Computed values

Q: What does DFT-r2SCAN give for monoclinic Al₂MgSiN₄ (P2₁) (remark: without LO-TO splitting)?
A: The ω_max(Γ) is 881 1/cm.

Q: What does r2SCANh give for trigonal BaGa₂O₄ (barium gallate) (P3̄1m) (remark: without LO-TO splitting)?
A: The ω_max(Γ) is 876 1/cm.